Computed values

With r2SCAN+rVV10, we obtain for tetragonal BaAg₂BiAs (space group P4/nmm) a states at the Fermi level per eV per atom of its element (Ba 5d) of 0.14, a states at the Fermi level per eV per atom of its element (Ag 4d) of 0.067, a states at the Fermi level per eV per atom of its element (Bi 6s) of 0.046, a states at the Fermi level per eV per atom of its element (Bi 6p) of 0.49, a states at the Fermi level per eV per atom of its element (As 4s) of 0.008 and a states at the Fermi level per eV per atom of its element (As 4p) of 0.38. With DFT (r2SCAN), we obtain for orthorhombic Mg₂CuZn₂ (space group Cmc2₁) a states at the Fermi level per eV per atom of its element (Cu 3d) of 0.041 and a states at the Fermi level per eV per atom of its element (Zn 3d) of 0.004. With DFT (r2SCAN), we obtain for tetragonal BaCo₄B₄ (space group P4₂/n) a states at the Fermi level per eV per atom of its element (Ba 5d) of 0.19, a states at the Fermi level per eV per atom of its element (Co 3d) of 0.49 and a states at the Fermi level per eV per atom of its element (B 2p) of 0.18. With DFT (r2SCAN), we obtain for monoclinic Mg₇In₂Ga₂ (space group C2/m) a states at the Fermi level per eV per atom of its element (In 5s) of 0.098, a states at the Fermi level per eV per atom of its element (In 5p) of 0.42, a states at the Fermi level per eV per atom of its element (Ga 4s) of 0.089 and a states at the Fermi level per eV per atom of its element (Ga 4p) of 0.40. With DFT (r2SCAN), we obtain for rhombohedral Sc₂NiRh₃ (space group R-3m) a states at the Fermi level per eV per atom of its element (Sc 3d) of 0.51, a states at the Fermi level per eV per atom of its element (Ni 3d) of 0.85 and a states at the Fermi level per eV per atom of its element (Rh 4d) of 0.60. Calculations on La5Ni2Zn (space group I4/mcm) with DFT (r2SCAN) yield a states at the Fermi level per eV per atom of its element (La 5d) of 1.01, a states at the Fermi level per eV per atom of its element (La 4f) of 0.11, a states at the Fermi level per eV per atom of its element (Ni 3d) of 0.31 and a states at the Fermi level per eV per atom of its element (Zn 3d) of 0.011. Calculations on monoclinic AgMnS₂ (space group C2/m) with DFT (r2SCAN) yield a states at the Fermi level per eV per atom of its element (Ag 4d) of 0.022, a states at the Fermi level per eV per atom of its element (Mn 3d) of 0.32 and a states at the Fermi level per eV per atom of its element (S 3p) of 0.23. With r2SCAN+rVV10, we obtain for monoclinic In₄AlS₆ (space group Cc) a states at the Fermi level per eV per atom of its element (In 5s) of 0.18, a states at the Fermi level per eV per atom of its element (In 5p) of 0.056, a states at the Fermi level per eV per atom of its element (Al 3p) of 0.017 and a states at the Fermi level per eV per atom of its element (S 3p) of 0.087. With DFT (r2SCAN), we obtain for orthorhombic Ca₂Mg₂Zn (space group Cmc2₁) a states at the Fermi level per eV per atom of its element (Ca 3d) of 0.67 and a states at the Fermi level per eV per atom of its element (Zn 3d) of 0.005. Calculations on monoclinic Ce₄N₂Te₂Se (space group C2/m) with r2SCAN+rVV10 yield a states at the Fermi level per eV per atom of its element (Ce 5d) of 0.19, a states at the Fermi level per eV per atom of its element (Ce 4f) of 1.61, a states at the Fermi level per eV per atom of its element (N 2p) of 0.015, a states at the Fermi level per eV per atom of its element (Te 5s) of 0.001, a states at the Fermi level per eV per atom of its element (Te 5p) of 0.025 and a states at the Fermi level per eV per atom of its element (Se 4p) of 0.012. With DFT (r2SCAN), we obtain for orthorhombic Ir₂Ga (space group Cmc2₁) a states at the Fermi level per eV per atom of its element (Ir 5d) of 1.06, a states at the Fermi level per eV per atom of its element (Ga 4s) of 0.035 and a states at the Fermi level per eV per atom of its element (Ga 4p) of 0.12. With DFT (r2SCAN), we obtain for Nb3NiAl2N (space group Fd-3m) a states at the Fermi level per eV per atom of its element (Nb 4d) of 0.72, a states at the Fermi level per eV per atom of its element (Ni 3d) of 0.69, a states at the Fermi level per eV per atom of its element (Al 3p) of 0.13 and a states at the Fermi level per eV per atom of its element (N 2p) of 0.15. Calculations on tetragonal La₃Cu₂S₆ (space group I4/mmm) with DFT (r2SCAN) yield a states at the Fermi level per eV per atom of its element (La 5d) of 0.015, a states at the Fermi level per eV per atom of its element (La 4f) of 0.011, a states at the Fermi level per eV per atom of its element (Cu 3d) of 0.17 and a states at the Fermi level per eV per atom of its element (S 3p) of 0.089. Calculations on orthorhombic Ta₅Sb (space group Cmmm) with DFT (r2SCAN) yield a states at the Fermi level per eV per atom of its element (Ta 5d) of 0.71, a states at the Fermi level per eV per atom of its element (Sb 5s) of 0.026 and a states at the Fermi level per eV per atom of its element (Sb 5p) of 0.052. Calculations on monoclinic Ca₅Ga₄ (space group C2/m) with DFT (r2SCAN) yield a states at the Fermi level per eV per atom of its element (Ca 3d) of 0.39, a states at the Fermi level per eV per atom of its element (Ga 4s) of 0.018 and a states at the Fermi level per eV per atom of its element (Ga 4p) of 0.72. Calculations on Ca8Pt2Bi (space group C2/m) with DFT (r2SCAN) yield a states at the Fermi level per eV per atom of its element (Ca 3d) of 0.42, a states at the Fermi level per eV per atom of its element (Pt 5d) of 0.081, a states at the Fermi level per eV per atom of its element (Bi 6s) of 0.016 and a states at the Fermi level per eV per atom of its element (Bi 6p) of 0.17. With DFT (r2SCAN), we obtain for tetragonal CoPd₆Cu (space group P4/mmm) a states at the Fermi level per eV per atom of its element (Co 3d) of 1.26, a states at the Fermi level per eV per atom of its element (Pd 4d) of 0.99 and a states at the Fermi level per eV per atom of its element (Cu 3d) of 0.24. Calculations on orthorhombic Hf₃RhO (space group Cmcm) with DFT (r2SCAN) yield a states at the Fermi level per eV per atom of its element (Hf 5d) of 0.47, a states at the Fermi level per eV per atom of its element (Rh 4d) of 0.35 and a states at the Fermi level per eV per atom of its element (O 2p) of 0.046. Calculations on Zr4InSiC2 (space group P-6m2) with DFT (r2SCAN) yield a states at the Fermi level per eV per atom of its element (Zr 4d) of 0.52, a states at the Fermi level per eV per atom of its element (In 5s) of 0.025, a states at the Fermi level per eV per atom of its element (In 5p) of 0.17, a states at the Fermi level per eV per atom of its element (Si 3p) of 0.28 and a states at the Fermi level per eV per atom of its element (C 2p) of 0.050. Calculations on rhombohedral Zr₂Pt₃Au₃ (space group R32) with DFT (r2SCAN) yield a states at the Fermi level per eV per atom of its element (Zr 4d) of 0.66, a states at the Fermi level per eV per atom of its element (Pt 5d) of 0.29 and a states at the Fermi level per eV per atom of its element (Au 5d) of 0.093. With DFT (r2SCAN), we obtain for tetragonal HoCu₂Ge₂ (space group I4/mmm) a states at the Fermi level per eV per atom of its element (Ho 5d) of 0.36, a states at the Fermi level per eV per atom of its element (Cu 3d) of 0.077, a states at the Fermi level per eV per atom of its element (Ge 4s) of 0.016 and a states at the Fermi level per eV per atom of its element (Ge 4p) of 0.20. With DFT (r2SCAN), we obtain for YInSi (space group Cmcm) a states at the Fermi level per eV per atom of its element (Y 4d) of 0.62, a states at the Fermi level per eV per atom of its element (In 5s) of 0.084, a states at the Fermi level per eV per atom of its element (In 5p) of 0.38 and a states at the Fermi level per eV per atom of its element (Si 3p) of 0.17. With DFT (r2SCAN), we obtain for orthorhombic AgNb₁₄O₃₆ (space group Immm) a states at the Fermi level per eV per atom of its element (Ag 4d) of 0.12, a states at the Fermi level per eV per atom of its element (Nb 4d) of 0.007 and a states at the Fermi level per eV per atom of its element (O 2p) of 0.091. With DFT (r2SCAN), we obtain for tetragonal TiZnGa₂ (space group P4/mmm) a states at the Fermi level per eV per atom of its element (Ti 3d) of 0.70, a states at the Fermi level per eV per atom of its element (Zn 3d) of 0.010, a states at the Fermi level per eV per atom of its element (Ga 4s) of 0.016 and a states at the Fermi level per eV per atom of its element (Ga 4p) of 0.11. Calculations on tetragonal Ta₂Ni₉Cu (space group P4/mmm) with DFT (r2SCAN) yield a states at the Fermi level per eV per atom of its element (Ta 5d) of 0.18, a states at the Fermi level per eV per atom of its element (Ni 3d) of 0.45 and a states at the Fermi level per eV per atom of its element (Cu 3d) of 0.29. With DFT (r2SCAN), we obtain for monoclinic NbPd₂Cu₂ (space group C2/m) a states at the Fermi level per eV per atom of its element (Nb 4d) of 0.75, a states at the Fermi level per eV per atom of its element (Pd 4d) of 0.20 and a states at the Fermi level per eV per atom of its element (Cu 3d) of 0.059. With DFT (r2SCAN), we obtain for Sc4In3Sn (space group Pmma) a states at the Fermi level per eV per atom of its element (Sc 3d) of 0.92, a states at the Fermi level per eV per atom of its element (In 5s) of 0.037, a states at the Fermi level per eV per atom of its element (In 5p) of 0.24, a states at the Fermi level per eV per atom of its element (Sn 5s) of 0.040 and a states at the Fermi level per eV per atom of its element (Sn 5p) of 0.18. Calculations on Ca3Cu2In4 (space group C2/m) with DFT (r2SCAN) yield a states at the Fermi level per eV per atom of its element (Ca 3d) of 0.34, a states at the Fermi level per eV per atom of its element (Cu 3d) of 0.088, a states at the Fermi level per eV per atom of its element (In 5s) of 0.027 and a states at the Fermi level per eV per atom of its element (In 5p) of 0.51. Calculations on tetragonal SrAg₃Au (space group I4mm) with DFT (r2SCAN) yield a states at the Fermi level per eV per atom of its element (Sr 4d) of 0.60, a states at the Fermi level per eV per atom of its element (Ag 4d) of 0.051 and a states at the Fermi level per eV per atom of its element (Au 5d) of 0.060. Calculations on Sr3AgN (space group Pm-3m) with r2SCAN+rVV10 yield a states at the Fermi level per eV per atom of its element (Sr 4d) of 0.52, a states at the Fermi level per eV per atom of its element (Ag 4d) of 0.021 and a states at the Fermi level per eV per atom of its element (N 2p) of 0.17. Calculations on ScTi3Sn2N2 (space group P3m1) with DFT (r2SCAN) yield a states at the Fermi level per eV per atom of its element (Sc 3d) of 0.54, a states at the Fermi level per eV per atom of its element (Ti 3d) of 1.06, a states at the Fermi level per eV per atom of its element (Sn 5s) of 0.042, a states at the Fermi level per eV per atom of its element (Sn 5p) of 0.26 and a states at the Fermi level per eV per atom of its element (N 2p) of 0.065. Calculations on orthorhombic TaMn₁₂ (space group Fmm2) with DFT (r2SCAN) yield a states at the Fermi level per eV per atom of its element (Ta 5d) of 0.80 and a states at the Fermi level per eV per atom of its element (Mn 3d) of 0.52.